Simulation summary

crystal & symmetry & case & method & remark & result \\
\hline
alpha-quartz SiO2 & - & H–F complex (H_i–F_i), spin magnetic moments of 1 and 0 μB in charge states +1 and 0, respectively, metastable in charge state 0 & HSE06 hybrid DFT & such energies were too low in their lab check & Eem^vert (e⁻ capture, initial q = +1) 5.27 eV; vertical hole photoionization energy of the defect in charge state +1 2.55 eV \\
N-for-O substitution in amorphous Ga-Zn oxide with 1 Ga to every 5 Zn & - & in place of an O atom that had two Ga neighbors at 1.82 and 1.84 Å and one Zn neighbor at 1.98 Å & HSE06 (relaxed in HSE06) & a learned potential made the glass; not checked against measurements, and a related check on crystals missed; one site in one model & O vacancy filling energy relative to ½N2 (q = 0 empty, q = -1 filled, EF at the CBM, negative if exothermic) -0.42 eV; O vacancy filling energy relative to ½N2 (q = +2 empty, q = -1 filled, EF at the CBM, negative if exothermic) -0.72 eV \\
antipolar orthorhombic Pbca Hf0.5Zr0.5O2 with a lutetium cation fraction of 12.5% and a compensating oxygen-vacancy concentration of 3.12% of O sites & - & cell and ions relaxed to zero stress, single Hf14Zr14Lu4O62 SQS cell & r2SCAN+rVV10 & - & volume per cation site 33.81 Å3 \\
titanium silicide (TiSi2) & No. 70 & suspended (001)-oriented film, 1.7 nm in thickness,, a < b < c, 8 atomic layers thick, ordered N adlayer on the top surface at 5.1 atoms/nm² & PBEsol on rescaled r2SCAN geometries & functionals differ widely on its moments & largest atomic moment, m_max 0.00 μB \\
the reaction TiHBr3* + H* → TiBr3* + H2* on Al-terminated γ-TiAl(110) & - & - & optB88-vdW//rev-vdW-DF2 & the same calculation in rev-vdW-DF2 missed its lab check; the saddle is only one stage's, and another may be higher; a lower path, on which other bonds change too, may exist; DFT didn't follow the whole path & barrier height from the separately adsorbed reactants 1.48 eV \\
gas-phase dissociative ionization e⁻ + nPrCHO → CH3CH2CHCHO⁺ (rearranged) + H + 2 e⁻ & - & parent molecule: butanal & PBE0-D3(BJ)//ωB97X-D3(BJ) & - & thermochemical threshold Eth(0 K) 10.47 eV \\
β-Si3N4(0001) with 6.0 NH2 and 6.0 NH per nm² & - & surface N atom (bonded to H and Si, and to Si of the adsorbate; accepting an H bond from N, donating an H bond to N; 0.1 Å above the adsorbate-free surface's top heavy atom) beside the adsorbed product of the step N-H* + SiMe2(NMe2)2 → N-SiMe(NMe2)2* + CH4, coverage 0.67 per nm² & r2SCAN+rVV10 & the product may have lower forms & N–H bond length 1.02 Å; N–Si bond length 1.74 Å; surface–adsorbate N–Si bond length 1.72 Å; H-to-acceptor distance in the hydrogen bond received from nitrogen 2.36 Å; r(H···N) as hydrogen-bond donor 1.99 Å \\
Si(100)-(2×1), with one Br on each dimer atom & - & one impact of a neutral 5 eV H atom, incident along the normal, aimed at a point 0.1 Å from the highest Si atom, on a line that passes 0.77 Å from Br 2.1 Å above the top and 0.10 Å from Si at the top, slab at 0 K, depths below the host's highest atom, negative above it & r2SCAN molecular dynamics & the total energy wasn't well conserved; one trajectory, not a mean & increase in potential energy at t = 0.3 fs -0.02 eV; increase in potential energy at t = 2.3 fs -0.02 eV; increase in potential energy at t = 4.4 fs 0.08 eV; increase in potential energy at t = 6.4 fs 0.55 eV; increase in potential energy at t = 8.9 fs 1.81 eV; increase in potential energy at t = 11.1 fs 0.17 eV \\
HfSiO4 & I41/amd & interstitial H next to interstitial H, charge 0, C2 symmetry, local vibrational mode: the highest of 2, mainly a stretch of H-H & RPBE at r2SCAN's lattice & - & harmonic vibrational wavenumber 4369 cm^-1 \\
conversion of surface-bound NH3 to surface-bound NH2 and one H adatom on Ir(111) with acac preadsorbed at an areal density of 3.1 nm⁻² & - & 1.61 nm² cell, acac: acetylacetonate & harmonic transition-state theory on optB88-vdW//rev-vdW-DF2 & the same calculation in rev-vdW-DF2 missed its lab check on clean surfaces' barriers; the layer rearranges into a lower form than its reference; the layer has a lower arrangement that the search missed; the search may have missed a lower arrangement of the layer & log10 of the reverse reaction rate per site in s⁻¹ at unit coverages and 300 °C 8.8 \\
In-Ga-Zn oxide (amorphous, 2:1:2 metal atomic ratio) & - & Ga atom (neighbours O at 1.83, 1.87, 1.90 and 2.07 Å; nearest metal Zn at 2.88 Å; 1.73 Å from the defect) at an O vacancy (charge +1; the missing O was bonded to 1 In, 1 Ga and 1 Zn; nearest metals Ga at 1.7 Å, Zn at 1.9 Å, In at 2.1 Å, Zn at 3.3 Å and In at 3.4 Å) & HSE06 on r2SCAN geometries & not checked against measurements; a learned potential made the glass; this method's Ga and In couplings were 30 to 70% too small in two measured radicals; the isotropic part lacks core polarization; this form is never the stable one in HSE06 & isotropic hyperfine parameter for ⁶⁹Ga 618 MHz; principal value of A(⁶⁹Ga) with the smallest magnitude 587 MHz; principal ⁶⁹Ga hyperfine coupling constant of intermediate magnitude 589 MHz; principal value of A(⁶⁹Ga) with the largest magnitude 677 MHz \\
bixbyite In2O3 & No. 206 & In-site W (W_In), Wyckoff position 24d, coordinated by 6 O at an average distance of 2.19 Å & r2SCAN with HSE06 band edges + a polaron self-interaction correction & a lower state may be missing & E_ZPL (hole capture, initial charge +2) 2.01 eV; lattice relaxation energy for hole capture by the +2 charge state 0.85 eV; average phonon energy for hole capture in charge state +2 72 meV; lower-bound estimate of the Huang–Rhys parameter S for hole trapping in charge state +2 11.8; classical barrier ΔEb for non-radiative hole capture in the +2 charge state 0.39 eV; PL FWHM (300 K, hole capture, initial charge +2) 0.62 eV \\
α-AlF3 & - & Al-site Zr (Zr_Al) & DD-RSH-CAM & this method missed its lab check on levels & PL FWHM (300 K, hole capture, initial charge 0) 0.88 eV \\
amorphous In-Ga-Zn oxide (In:Ga:Zn = 1:1:2) & - & Zn atom (bonded to 4 O; 3.07 Å from the defect) at interstitial H (charge -1; as H on metal; nearest metals Zn at 1.7 Å, In at 2.0 Å, Zn at 2.5 Å, Ga at 3.1 Å and Zn at 3.1 Å) & r2SCAN meta-GGA & such values missed their lab check; a learned potential made the glass; usually not the lowest form at this charge & C_Q(⁶⁷Zn) 25.5 MHz; quadrupole asymmetry parameter η 0.28 \\
the aqueous cleavage of the Si-N bond of Si(OH)2F-NHSiH3 (a cluster model of silicon nitride) by HF & - & 3 further explicit waters, etchant at 1 mol/L, associative path & LC-ωPBE-D3(BJ)/SMD//B3LYP-D4 & this method missed its lab check; the change with temperature is unreliable; ωB97M-V's Si-N barriers are far below those from measured etch rates & log10 k (Eyring, per bond, k in s⁻¹, 80 °C, 1 M etchant) 5.1 \\
In-Ga-Zn oxide (amorphous, 2:1:3 metal atomic ratio) & - & O atom (bonded to 2 In and 1 Zn; to 3 In and 1 Zn without the defect; 3.82 Å from the defect) at interstitial H (charge +1; as a hydroxyl; nearest metals Zn at 2.5 Å, In at 2.7 Å, In at 2.7 Å, In at 2.7 Å and Zn at 2.9 Å) & LAK on r2SCAN geometries & such values missed their lab check; a learned potential made the glass; includes a lasting rearrangement of the glass & nuclear quadrupole coupling constant C_Q of ¹⁷O -4.73 MHz \\
the reaction AlCl* + H* → Al* + HCl* on W(110) & - & - & RPBE//rev-vdW-DF2 & the top lies below the separated reactants or products & barrier height from the separately adsorbed reactants 2.41 eV \\
an isolated pair of neutral Ti and W atoms & - & lowest electronic state found, head-on collision, by centre-of-mass energy & scalar-relativistic PBE0 & not checked against measurements; lacks spin-orbit coupling, which matters here & distance of closest approach at 1 eV 1.635 Å; distance of closest approach at 3 eV 1.567 Å; distance of closest approach at 10 eV 1.435 Å; distance of closest approach at 30 eV 1.265 Å; distance of closest approach at 100 eV 1.043 Å \\
gaseous MoCpBr2 & - & name: dibromo(cyclopentadienyl)molybdenum & binary-encounter-Bethe (BEB) theory on Hartree-Fock orbitals with an ωB97M-V threshold & not checked against measurements; Hartree-Fock's electronic state may differ from DFT's & k_ion (Maxwellian electrons, kBT = 2 eV) 9.4e-16 m³/s; k_ion (Maxwellian electrons, kBT = 3 eV) 6.6e-15 m³/s; k_ion (Maxwellian electrons, kBT = 5 eV) 3.8e-14 m³/s; k_ion (Maxwellian electrons, kBT = 10 eV) 1.8e-13 m³/s \\
niobium nitride (NbN) & No. 187 & H_i migration & RPBE on rescaled r2SCAN geometries & not checked against measurements & migration energy for three-dimensional diffusion excluding zero-point energy 2.08 eV; migration energy Em for three-dimensional diffusion including r2SCAN ZPE 2.08 eV \\
HfO2:Zr in the polar orthorhombic phase at 25% cation substitution, the dopants filling adjacent (100) cation planes in turn & - & Hf24Zr8O64 periodic cell, no epitaxial constraint, relaxed lattice & DFT-LDA & not checked against measurements & ε∞ (mean) 5.25 \\
ordered Hf0.5Zr0.5O2 & No. 7 & Ag interstitial (Ag_i), ordered alloy, lowest-energy configuration along the migration path & GGA-PBEsol & a rival form or path lies close; not checked against measurements & lowest of the three principal elastic dipole components, charge +1, Fermi level pinned to the VBM (positive = lattice dilation) 16.4 eV; second-largest principal value of the elastic dipole tensor Pij at q = +1 with the Fermi level at the valence band edge (positive sign for expansion) 21.4 eV; maximum principal elastic dipole, charge +1, EF − E_VBM = 0 (positive for expansion) 26.4 eV \\
MoCl5 adsorbed on bare RuO2(110) & - & coverage 0.85 per nm², reacted: split into MoCl3 (on O and Ru) and 2 × Cl (on Ru), 2 Mo-Cl bonds opened & r2SCAN+rVV10 & this method missed its lab check; the slab's magnetism is unchecked; the slab's magnetism is probably much exaggerated; other products may be lower & reaction energy for chemisorption from the gas, with reaction at the surface (negative = exothermic) -4.17 eV \\
single W adatom on one pseudomorphic layer of Pd grown on Mo(110) & - & - & transition-state theory on RPBE with r2SCAN+rVV10's prefactor & not checked against measurements; the adatom is metastable, as it's lower once it enters or rearranges the surface; the added element's arrangement is assumed & hopping rate per path in the easiest direction at 25 °C 0.022 s⁻¹; hopping rate per path in the easiest direction at 100 °C 17 s⁻¹; hopping rate per path in the easiest direction at 250 °C 36000 s⁻¹; hopping rate per path in the easiest direction at 400 °C 2.4e+06 s⁻¹ \\
bare Co(0001) & - & reaction Ru(tmm)(CO)3 → Ru(tmm)(CO)2* + CO* (Ru(tmm)(CO)3 = tricarbonyl(trimethylenemethane)ruthenium) at a full inhibitor layer of acetylacetone (enol) (bound by Hacac → C5H7O2* + ½ H2; 2.7 per nm²), 1.47 nm² cell & optB88-vdW//r2SCAN+rVV10 & not checked against measurements; from a constrained structure, not a true saddle; the inhibitors move aside, over an unknown barrier & TS energy relative to separated reactants 0.89 eV; activation barrier from the adsorbed state 1.52 eV; change in transition-state energy on inhibition, inhibited minus uninhibited, most favourable site on each surface 3.12 eV \\
polar orthorhombic (space group No. 29) HfO2 co-substituted with Y (6.25% of cation sites) and Sc (6.25% of cation sites) plus compensating O-site vacancies (3.12% of O sites) & - & cell and ions relaxed to zero stress, single Hf28Y2Sc2O62 SQS cell & HSE06 hybrid DFT & not checked against measurements & arithmetic mean of the Voigt and Reuss bulk moduli 210 GPa; modulus of rigidity (Hill average) 101 GPa \\
isolated slab with 8 metal-atom layers built from bulk ferroelectric Pca21 HfO2 in the (101) orientation & - & polar c axis, 1 O replaced by N on the positive surface and 1 by F on the negative surface per 36 Å² cell & r2SCAN+rVV10 & not checked against measurements & d_7,8 (cation layers numbered from the P+ surface) 1.641 Å \\
K + Os system (two neutral atoms in free space) & - & lowest-lying state found, measured from the free-atom dissociation limit & scalar-relativistic r2SCAN & not checked against measurements; lacks spin-orbit coupling, which matters here & V(r = 1.6 Å) 8.915 eV; V(r = 1.8 Å) 3.333 eV; V(r = 2 Å) 1.157 eV; V(r = 2.2 Å) -0.190 eV; V(r = 2.4 Å) -0.959 eV \\
amorphous In-Zn oxide (In:Zn = 1:3) & - & Zn atom (neighbours O at 1.98, 2.00, 2.03 and 2.06 Å; nearest metal Zn at 2.81 Å; 2.42 Å from the defect) at interstitial H (charge +1; as a hydroxyl; nearest metals Zn at 2.4 Å, Zn at 2.4 Å, Zn at 2.4 Å, In at 2.5 Å and In at 2.7 Å) & HSE06 ΔSCF on r2SCAN geometries & not checked against measurements; a learned potential made the glass; without the cell's charged background, about 0.2 eV higher per unit of positive charge & EB(Zn 2p) − ⟨EB(Zn 2p, defect-free film)⟩ 0.21 eV \\
a-HfO2 and a-SiO2 between two TiN(001) electrodes (+1.7 O/nm²) & - & O atom (bonded to 3 Hf at 2.05 to 2.25 Å; 2.9 Å from the defect's centre; 4.3 Å into the amorphous HfO2 from the electrode's outer plane) at interstitial O (2.0 Å into the amorphous HfO2 from the electrode's outer plane) in a stack & r2SCAN meta-GGA & one small model of the interface; includes a wider rearrangement of the stack; atoms move off their sites & ground-state QTAIM charge of O -1.34 e; number of electrons gained by the core-ionized atom in bands within ~1 eV of EF 0.00 \\
vapor-phase ligand metathesis of Rh(CH2CHCH2)3 with AlH3 giving RhH(CH2CHCH2)2 and AlH2(CH2CHCH2) & - & - & transition-state theory with Eckart tunneling on r2SCAN-D4//ωB97X-D3(BJ) & not checked against measurements; one step's saddle wasn't found in DFT; overstated, as the saddle lies below the reactants; the pair may be trapped as a complex & log₁₀ of the rate coefficient in cm³ molecule⁻¹ s⁻¹ at 100 °C in the high-pressure limit -11.4; log₁₀ of the rate coefficient in cm³ molecule⁻¹ s⁻¹ at 200 °C in the high-pressure limit -12.0; log₁₀ of the rate coefficient in cm³ molecule⁻¹ s⁻¹ at 300 °C in the high-pressure limit -12.3; log₁₀ of the rate coefficient in cm³ molecule⁻¹ s⁻¹ at 400 °C in the high-pressure limit -12.5 \\
molybdenum silicide (Mo3Si) & No. 223 & - & r2SCAN meta-GGA & not checked against measurements & bulk ballistic G/A along [111] (T = 300 K) 0.781 ×10¹⁵ S/m² \\